1. C2H4 adsorbed on aminated monoclinic HfO2(001), with 3.8 bridging NH2 and 3.8 bridging OH per nm², coverage 0.95 per nm², intact: r²SCAN+rVV10 (remark: the surface is metastable, as it has a lower form) d_min(C_ads···Hf_surf), nonbonded 3.45 Å, largest change in C-C bond length on adsorption 0.003 Å, largest adsorption-induced change in C-H bond length 0.003 Å